{"formula": "Sr4MgAg", "sg": "P4/mmm", "xc": "r²SCAN", "intrinsic resistivity at 300 K [micro-ohm cm]": 28.2}